Simulation summary

Compound & Symmetry & Method & K$_{0}$ [GPa] & experimental value \\
\hline
PbVO$_{4}$ & Pnnm & r2SCAN+U & 65 & - \\
UB$_{2}$ (uranium diboride) & P6/mmm & DFT (r2SCAN) & 205 & bulk modulus = 216 GPa \\
LuWO$_{4}$Cl & P4/nmm & DFT (r2SCAN) & 54 & - \\
Zn$_{2}$NiAl$_{2}$F$_{14}$ & P$\bar{3}$ & r2SCAN+rVV10 & 28 & - \\
KSc$_{4}$As$_{2}$Te$_{3}$ & P6$_{3}$/mmc & DFT (r2SCAN) & 56 & - \\
Cu$_{2}$MgGeSe$_{4}$ & I$\bar{4}$ & r2SCAN+rVV10 & 65 & - \\
PtAu$_{2}$Se$_{4}$ & P2/m & r2SCAN+D4 & 30 & - \\
Ba$_{3}$In$_{2}$Sn$_{2}$Br$_{2}$ & P6$_{3}$/mmc & DFT (PBEsol) & 32 & - \\